{"compound": "the reaction Ru(chd)(CO)3* → Ru(CO)3* + chd* on Ru(0001) precovered with 5.0 O per nm²", "system": "1.59 nm² cell, chd: 1,3-cyclohexadiene", "method": "harmonic transition-state theory on RPBE//rev-vdW-DF2", "remark": "the path may rise further; only an estimate, as no saddle converged; may be too fast, as any rise to the separated fragments isn't counted", "log₁₀ of the forward rate constant kf (s⁻¹) at 200 °C": -8.7, "log₁₀ of the forward rate constant kf (s⁻¹) at 300 °C": -4.5, "log₁₀ of the forward rate constant kf (s⁻¹) at 400 °C": -1.6}